Simulation summary

According to r2SCAN, IrPdB (P21/m) has a product of resistivity and electron mean free path along the least favourable axis of 15.4 ×10⁻¹⁶ Ω m².
According to r2SCAN, AlSr (Cmcm, No. 63) has a product of resistivity and electron mean free path along the least favourable axis of 35.6 ×10⁻¹⁶ Ω m².
According to r2SCAN, B₃FeTa (Cmcm, No. 63) has a product of resistivity and electron mean free path along the least favourable axis of 23.0 ×10⁻¹⁶ Ω m².
At the r2SCAN level, Ba₂Ga₂Sn₃ (C2/m, No. 12) shows a product of resistivity and electron mean free path along the least favourable axis of 83.5 ×10⁻¹⁶ Ω m².
According to r2SCAN, Ga₃MgRh₄ (Pmmm, No. 47) has a product of resistivity and electron mean free path along the least favourable axis of 25.4 ×10⁻¹⁶ Ω m².
At the r2SCAN level, Co₄CuNi₇ (P3̄m1, No. 164) shows a product of resistivity and electron mean free path along the least favourable axis of 14.2 ×10⁻¹⁶ Ω m² and a transport spin polarization Pt of 42 %.
According to r2SCAN, ZrIr4Zn2Ge (P4/mmm) has a product of resistivity and electron mean free path along the least favourable axis of 28.7 ×10⁻¹⁶ Ω m².
At the r2SCAN level, Ba₂Fe₅Ge₄ (P1̄, No. 2) shows a product of resistivity and electron mean free path along the least favourable axis of 145 ×10⁻¹⁶ Ω m².
At the r2SCAN level, As₂La (I4₁/amd, No. 141) shows a product of resistivity and electron mean free path along the least favourable axis of 213 ×10⁻¹⁶ Ω m².
According to r2SCAN, Nb₅Si₄ (P6₃/mcm, No. 193) has a product of resistivity and electron mean free path along the least favourable axis of 21.4 ×10⁻¹⁶ Ω m².
At the r2SCAN level, Co₄Ga₅Ni (P4/mmm, No. 123) shows a product of resistivity and electron mean free path along the least favourable axis of 15.3 ×10⁻¹⁶ Ω m².
At the r2SCAN level, Rh2SnBi (Pmc21) shows a product of resistivity and electron mean free path along the least favourable axis of 55.6 ×10⁻¹⁶ Ω m².
At the r2SCAN level, Cu₄Pd₁₅Sc (P4/mmm, No. 123) shows a product of resistivity and electron mean free path along the least favourable axis of 13.4 ×10⁻¹⁶ Ω m².
According to r2SCAN, TiFeAl (Pnma) has a product of resistivity and electron mean free path along the least favourable axis of 33.6 ×10⁻¹⁶ Ω m² and a transport spin polarization Pt of 21 %.
According to r2SCAN, GePd₅ (Cmmm, No. 65) has a product of resistivity and electron mean free path along the least favourable axis of 29.8 ×10⁻¹⁶ Ω m².
According to r2SCAN, CuSSc₃ (Cmcm, No. 63) has a product of resistivity and electron mean free path along the least favourable axis of 36.6 ×10⁻¹⁶ Ω m².